DFT results

Cd2(C4O4)(OH)2 [Pbca] by r²SCAN+rVV10 shifted to the HSE06 gap → refractive index at 589 nm (along a) 1.94, refractive index at 589 nm (along b) 2.03, refractive index at 589 nm (along c) 1.76